Simulation summary

GW (G₀W₀@PBE) gives CuN2RbTi [P-4m2] a calculated Eg of 0.9 eV.
DFT-PBEsol predicts that CHfSiW [R3m] (uniaxial [1-100] strain of -2%) has a near-Fermi-level density of states (DOS, window half-width ≈ 0.2 eV) of 0.466 states/eV per atom, an average Fermi velocity of 3.991 10⁵ m/s, a strain energy Es of 3.526 meV atom⁻¹ and a uniaxial stress (tension positive) of -3.747 GPa.
DFT-r2SCAN predicts that Pt2HgTe3 [P-3m1] (-3% biaxial strain in the (0001) plane, other dimensions held) has a near-Fermi-level density of states (DOS, window half-width ≈ 0.4 eV) of 0.212 states/eV per atom, a strain energy Es of 22.34 meV atom⁻¹ and a mean biaxial stress (tension positive) of -4.981 GPa.
GW (G₀W₀@PBE) predicts that 3C-CSi [F-43m] (biaxial ε∥ = -1.5%, (110) plane) has a calculated Eg of 1.9 eV. When unstrained CSi (3C, F-43m) is measured, the band gap is 2.2 eV (bulk).
rev-vdW-DF2 gives ZrNI [R-3m] (-1.5% biaxial strain in the (0001) plane) a V/N of 21 A^3/atom.
DFT-PBEsol gives N5Ti4V [R-3m] (biaxial ε∥ = +0.75%, (11-20) plane) a near-Fermi-level density of states (DOS, window half-width ≈ 0.2 eV) of 0.457 states/eV per atom, a strain energy Es of 1.972 meV atom⁻¹ and a mean biaxial stress (tension positive) of 4.634 GPa.
DFT-PBEsol gives Mn3NNi [P-4m2] (biaxial ε∥ = +2.4%, (001) plane) a lattice parameter a of 3.840 Å, a unit-cell edge length c of 3.678 Å, a crystal density of 7.274 g/cm3, a nearest-neighbor distance averaged over all atoms of 2.023 Å, a d_min(Mn–first shell) of 1.839 Å and a largest Mn–ligand distance in the first coordination shell of 1.923 Å.
PBE+D3(BJ) gives S4SnV [P3m1] (biaxial ε∥ = -1%, (0001) plane) a maximum local spin moment of 1.095 Bohr magnetons, a strain energy Es of 2.231 meV atom⁻¹ and a mean biaxial stress (tension positive) of -1.722 GPa.
DFT-PBE predicts that TaHf2WO8 [Cmm2] (remark: doubtful: it includes the strain energy of another functional's geometry) has a formation energy per atom of -2.8 eV/atom.
AM05 gives KLaNBr [R3m] (+0.8% biaxial strain in the (11-20) plane) a strain energy Es of 0.767 meV atom⁻¹ and a mean biaxial stress (tension positive) of 0.593 GPa.
MACE-MPA-0 (machine-learned potential) gives GeLa2O6Pt [R-3] a V/N of 13 A^3/atom.
DFT-PBE predicts that AsGa2N [R3m] has a near-Fermi-level density of states (DOS, window half-width ≈ 0.2 eV) of 0.136 states/eV per atom and an average Fermi velocity of 4.139 10⁵ m/s.
DFT-PBEsol gives Ga3InN4 [P-43m] a Voigt–Reuss–Hill shear modulus of 87.51 GPa, an aggregate Young's modulus Y (VRH) of 224.3 GPa, an elastic constant C11 of 239.7 GPa, an elastic constant C12 of 137.3 GPa and an elastic constant C44 of 125.3 GPa.
WC predicts that AgBeP [P4/nmm] (remark: doubtful: it includes the strain energy of another functional's geometry) has a formation energy per atom of 0.0 eV/atom.
DFT (LDA) gives O4SiTi [Cmmm] a hole effective mass mh* harmonically averaged over directions of 1.754 m0, a Voigt–Reuss–Hill shear modulus of 154.1 GPa, an aggregate Young's modulus Y (VRH) of 390.1 GPa, a Poisson's ratio (Voigt–Reuss–Hill average) of 0.266 and a polycrystalline longitudinal sound velocity of 10.56 km/s.
MACE-MPA-0 (machine-learned potential) gives Au3CuSn4 [P-3m1] a formation energy per atom of -0.2 eV/atom.
DFT-PBE predicts that EuGd2O3 [Imm2] (uniaxial [100] strain of +3%) has a near-Fermi-level density of states (DOS, window half-width ≈ 0.4 eV) of 0.683 states/eV per atom, a maximum local spin moment of 6.589 Bohr magnetons, a strain energy Es of 5.377 meV atom⁻¹ and a uniaxial stress (tension positive) of 2.907 GPa.
DFT-PBEsol gives Sc2PbHfO6 [R-3] (at 3 GPa) a hole effective mass mh* harmonically averaged over directions of 2.366 m0.
DFT-PBEsol gives Cd2Cu2N [P4/mmm] (1.5 GPa) a near-Fermi-level density of states (DOS, window half-width ≈ 0.2 eV) of 0.360 states/eV per atom.
PET-OMAD-S (machine-learned potential) predicts that AlPS4 [I-4] has a formation energy per atom of -0.6 eV/atom.
r²SCAN+rVV10 gives CdO2Zn [P3m1] (remark: doubtful: it includes the strain energy of another functional's geometry) a formation energy per atom of -1.4 eV/atom.
MACE-MPA-0+D3(BJ) (machine-learned potential) predicts that AlAsBiIn [Pmm2] (+1.2% shear deformation between [010] and [001]) has a strain energy Es of 0.283 meV atom⁻¹ and a σ_shear of 0.251 GPa.
rVV10 gives B3P4Sc [Imm2] (3 GPa) a near-Fermi-level density of states (DOS, window half-width ≈ 0.2 eV) of 0.513 states/eV per atom.
DFT-r2SCAN gives hexagonal Na3Sb [P63/mmc] a lattice parameter a of 5.327 Å, a unit-cell edge length c of 9.486 Å, a crystal density of 2.717 g/cm3 and a nearest-neighbor distance averaged over all atoms of 3.116 Å. In experiments on Na3Sb (P63/mmc), a = 5.366, c = 9.515 Å (hexagonal) and the density is 2.67 g/cm³ (Na3As type).